Formula  Space group  System  Functional  Result
AuAg₃Pd₄Pt  Imm2  sheared by +1.12% between the [001] and [100] axes  MACE-MPA-0 (machine-learned potential)  energy relative to the unstrained cell 0.420 meV/atom; shear stress 0.728 GPa
Al₆Nb  C2/m  -  PBEsol  density of states within about 0.2 eV of the Fermi level 0.486 states/eV per atom
BaLaPt4  F-43m  -  HSE12  calculated band gap 0.00 eV
BiSbSe₃  C2/m  -  LDA  elastic Debye temperature 187.4 K
Ir₄FeRu  Pmmm  -  SevenNet-0 (machine-learned potential)  formation energy 0.05 eV/atom
Ni₆PdFe  P4/mmm  -  WC  calculated band gap 0.00 eV
PdAu5Ag4  Cmmm  -  vdW-DF3-opt2  calculated band gap 0.00 eV
Al₃Ni₂Ta  P4/mmm  -  RPA@r2SCAN  formation energy -0.49 eV/atom